Compound & Symmetry & Case & Theory & Remark & Result \\
\hline
Ga₂Hg₃I₃InTe₃ & #157 & - & rVV10 & - & reciprocal of the direction-averaged inverse hole effective mass 0.280 mₑ; G_Hill 11.20 GPa; Young's modulus (Voigt–Reuss–Hill average) 29.00 GPa; frequency of the highest optical mode at Γ in the computed cell 221.6 cm⁻¹; alloy formation enthalpy from the P3m1 parent compounds HgGaTeI and HgInTeI 0.553 meV/atom; Poisson's ratio (Voigt–Reuss–Hill average) 0.295 \\
Sc3Se & P1 & neutral Sc vacancy (14-fold site), 32-atom cell, Sc-rich & HSE06 hybrid DFT & doubtful: it includes the strain energy of another functional's geometry & E_form 1.90 eV \\
Cd₂HgTe₃ & #156 & neutral Hg vacancy (site 1 of 2), 36-atom cell, from the pure elements & SevenNet-l3i5 (machine-learned potential) & - & E_form 0.81 eV \\
MoPt₅ & #189 & - & PBEsol+DMFT & - & largest long-lived d-shell local moment in the paramagnetic state 0.189 Bohr magnetons; maximum short-time (τ = 0) d-shell moment 1.804 Bohr magnetons; quasiparticle mass enhancement 1.038 \\